Ag2GaSbSe4 in I-4 | r2SCAN+rVV10 | mean electron effective mass 0.55 electron masses
RbK2CrO4 in Fmm2 | r2SCAN+U | mean electron effective mass 6.20 electron masses